RuBa3N3 (P6_3/m, #176) / r2SCAN / log moment slope with log volume: 0.11 / hydrostatic bulk modulus: 46.5 GPa
PtRh2Co (P4/mmm, #123) / r2SCAN / log moment slope with log volume: 0.62 / hydrostatic bulk modulus: 247 GPa
Mn2BaGe2 (I4/mmm, #139) / r2SCAN / log moment slope with log volume: 0.34 / hydrostatic bulk modulus: 57.0 GPa
AgMn3C4O12 (R32, #155) / r2SCAN+U / log moment slope with log volume: 0.16 / hydrostatic bulk modulus: 94.8 GPa
Cr4La3SrO12 (Cm, #8) / r2SCAN+U / log moment slope with log volume: 0.35 / hydrostatic bulk modulus: 192 GPa
La3AuGe3 (Imm2) / r2SCAN / log moment slope with log volume: -0.34 / hydrostatic bulk modulus: 71.5 GPa
Fe4Al11 (P-1) / r2SCAN / log moment slope with log volume: 1.76 / hydrostatic bulk modulus: 134 GPa
Fe4WNb (P-3m1, #164) / r2SCAN / log moment slope with log volume: 1.04 / hydrostatic bulk modulus: 199 GPa